Q: What does r²SCAN give for B20 RuGe (space group No. 198)?
A: The V/N is 14.3 Å^3/atom.

Q: What does HSEsol give for Cs4Sb2Br3Cl9 (space group Amm2)?
A: The calculated band gap E_g is 0.14 eV.

Q: What does r2SCAN+U give for monoclinic Mo2FeO7 (space group No. 15)?
A: The V/N is 19.1 Å^3/atom.

Q: What does HSEsol give for monoclinic Th3BiSe4Cl (space group No. 6)?
A: The formation energy per atom is -1.78 eV atom⁻¹.

Q: What does r²SCAN give for monoclinic CdCaB2O5 (space group No. 7) (gap: HSE06, wavelength: 589, thickness: 500)?
A: The calculated Kane energy at the minimum direct band gap is 0.17 eV.

Task: estimate the HSE06 result for monoclinic Li3ScB2O6 (space group No. 14).
Answer: calculated band gap E_g 6.73 eV

Task: estimate the r²SCAN result for tetragonal OsNaGe4 (space group No. 140) (without spin polarization).
Answer: V/N 19.8 Å^3/atom

Q: What does G0W0 from r2SCAN give for monoclinic Ba5SrO10C2 (space group No. 5)?
A: The minimum direct G0W0 band gap (r2SCAN starting point) is 6.12 eV and the minimum direct gap minus fundamental gap from G0W0 on top of r2SCAN is 0.00 eV.